Calculated properties

Ba3 Ga1 In1 Si2 [Imm2, #44] was studied in DFT (r2SCAN), where its Bader volume averaged over Ba sites equals 31.2 Å³, its Bader volume averaged over In sites equals 30.7 Å³, its Bader volume averaged over Ga sites equals 26.1 Å³ and its Bader volume averaged over Si sites equals 37.9 Å³.
Al2 B2 O7 Sn1 [R32, #155] was studied in DFT (r2SCAN), where its hydrostatic bulk modulus equals 103 GPa.
Within DFT (r2SCAN), Ca2ScTaN4 [P2/m] is found to have a zz component of the Sc electric-field-gradient tensor in its principal axis system of 1.63 ×10²¹ V/m², a η of the EFG at Sc of 0.07, a Sc quadrupolar coupling magnitude of 8.69 MHz, a highest zero-field quadrupole resonance frequency of the Sc nuclei of 1.86 MHz, a zz component of the Ta electric-field-gradient tensor in its principal axis system of -21.5 ×10²¹ V/m² and a η of the EFG at Ta of 0.26.
Within r²SCAN+rVV10, C3H4KN7O [P21] is found to have an elastic stiffness constant C$_{46}$ of 4.3 GPa.
Within DFT (r2SCAN), Ga2 Pt1 Zn1 [Cmcm, #63] is found to have a Drude plasma energy ħΩ_p of 5.30 eV, a square root of the mean-square Fermi velocity of 8.02 ×10⁵ m/s, a ρλ of 15.0 ×10⁻¹⁶ Ω m², a min. plasma freq. of 4.48 eV, a Drude plasma energy (maximum over directions) of 5.75 eV and a best-axis ρλ of 13.5 ×10⁻¹⁶ Ω m².
Cd2 K1 O10 P3 [P2$_1$/m, #11] was studied in DFT (r2SCAN), where its m$_e$* at 20° from c equals 0.44 m0, its conduction-band effective mass 20° off the bc-plane normal equals 0.50 m0 and its effective electron mass in the b direction equals 0.54 m0.
Within DFT (r2SCAN), CaNi2Zn10 [Fmmm] is found to have an absorption cross section per unit volume of a small sphere in water from 400 to 700 nm of 14 μm²/μm³ and an absorption cross section per unit volume of a small sphere in water from 700 to 1350 nm of 3.6 μm²/μm³.
Within DFT (r2SCAN), TiSi2O6 [Pbca] is found to have a Bader volume averaged over Ti sites of 8.3 Å³, a Bader volume averaged over Si sites of 2.8 Å³ and a Bader volume averaged over O sites of 18.7 Å³.
Ge3 Ir1 V12 [Pmmm, #47] was studied in DFT (r2SCAN), where its Bader volume averaged over V sites equals 11.3 Å³, its Bader volume averaged over Ir sites equals 22.1 Å³ and its Bader volume averaged over Ge sites equals 18.3 Å³.
Within r²SCAN+U, Co1 Ga2 O6 Te1 [C2/c, #15] is found to have a maximum spin moment within an atomic sphere of 2.59 Bohr magnetons.
Within r²SCAN+rVV10, Ba1 Ga2 Se6 Sn1 [C2/c, #15] is found to have a mean atomic volume of 29 Å3/atom.
Within DFT (r2SCAN), LaMg8Ir4 [I4/mmm] is found to have a shear modulus G of 35.9 GPa, a Young's modulus (Y) of 95.9 GPa, a Poisson's ratio of 0.33, a calculated density of 7.61 g cm⁻³, a hydrostatic bulk modulus of 96.1 GPa and a universal anisotropy index A^U of 1.2.